Calculated properties

a mean-field microkinetic model on optB88-vdW//rev-vdW-DF2 (worse than guessing on published processes) gives thermal ALD of Mo on Mo(321) using MoO2Br2 and N2H4 (doses: 10 Pa for 2 s then 100 Pa for 10 s, with 5 s purges) (remark: this model missed its lab check; every site acts as a step edge in the model; saturation is unsure, as dense layers rebuild the surface; no growth of Mo, with solid MoO2 favoured; that may be false, as this functional puts deposition too far uphill) a net Mo GPC at 300 °C of 0.00 atoms/nm² and a net Mo GPC at 400 °C of 0.00 atoms/nm².